DFT results

gallium nitride GaN, Si_Ga–V_Ga pair, charge +1, spin 3/2, about C1 symmetry, nucleus: Ga with 4 N at 1.92 to 1.98 Å, 5.16 Å from the atom with the most spin / HSE06 (remark: a state with opposed spins is lower; the ground state is unsure; the isotropic part lacks core polarization) / principal ⁶⁹Ga hyperfine value (smallest in size) -37.2 MHz / principal ⁶⁹Ga hyperfine value (middle in size) -37.7 MHz / principal ⁶⁹Ga hyperfine value (largest in size) -38.6 MHz
InGaZnO4 in P2/m, P on O's site, Ga and Zn ordered in rows, charge +2, spin 1/2, on the O site with 2 Ga and 2 Zn at a mean 2.03 Å, about C1 symmetry, nucleus: Ga with 4 O at 1.85 to 2.18 Å and 1 P at 2.32 Å, 2.32 Å from the atom with the most spin / HSE06 (remark: this charge is never the stable one; the isotropic part lacks core polarization) / principal ⁶⁹Ga hyperfine value (smallest in size) 10.3 MHz / principal ⁶⁹Ga hyperfine value (middle in size) 11.5 MHz / principal ⁶⁹Ga hyperfine value (largest in size) 36.5 MHz
β-Ga2O3 in C2/m, O_i defect, charge -1, spin 1/2, about Ci symmetry, nucleus: Ga with 6 O at 1.93 to 2.15 Å, 2.53 Å from the atom with the most spin, mean of 2 alike / HSE06 (remark: this charge is never the stable one; the isotropic part lacks core polarization) / principal ⁶⁹Ga hyperfine value (smallest in size) -31.7 MHz / principal ⁶⁹Ga hyperfine value (middle in size) -32.2 MHz / principal ⁶⁹Ga hyperfine value (largest in size) -34.6 MHz